Q: What does r²SCAN give for Ru(hcp)(0001) / a-TaN, about 5 Å, melt-quenched / Ru(hcp)(0001) (small samples, N = 3, lowest-energy one taken, film stack named from the bottom layer upward, close-packed directions parallel) (remark: a learned potential made the glass)?
A: The net Bader charge of the lower Ru normalized to interface area is -3.0 e/nm², the Bader charge transfer per unit area, TaN (positive when the TaN donates electrons) is 6.2 e/nm² and the net charge per unit area of the top Ru from Bader analysis is -3.2 e/nm².

Task: estimate the r²SCAN result for the hcp Ru(0001) / about 10 Å of melt-quenched TaN / fcc Cu(111) junction (the lowest in energy of 3 small samples, listed from the bottom up, matched at 12:13 surface cells, strained by up to 1.4%, each crystal's close-packed rows turned from the last one's by 16°) (remark: a learned potential made the glass).
Answer: net Bader charge of the lower Ru normalized to interface area -4.3 e/nm², Bader charge transfer per unit area, TaN (positive when the TaN donates electrons) 5.9 e/nm² and net charge per unit area of the top Cu from Bader analysis -1.7 e/nm²